We ran r²SCAN on Mn at the Zn position in Ba₂ZnO₃ [C2/c] (1 of 4 replaced) and found that its net spin moment of the cell is 5 μB.

We ran MACE-MPA-0 (machine-learned potential) on Pb at the In position in InSnBr₃ [R3c] (1 of 6 replaced) and found that its substitution energy is 0.0 eV.

When Y₂Co₂Sn [P2/m] is calculated with r²SCAN, the lattice constant a is 3.795 Å, the lattice constant b is 3.982 Å, the lattice constant c is 7.139 Å, the density is 6.616 g/cm³, the mean distance to the nearest neighbour is 2.633 Å and the mean distance from Co to its 9 nearest neighbours is 2.767 Å.

When Mo at the Mn position in ZrMnGe₂ [P4/nmm] (1 of 8 replaced) is calculated with LDA (remark: doubtful: the result may owe much to the strain of another method's geometry), the net spin moment of the cell is 17.29 μB and the largest spin moment on one atom is 3.033 μB.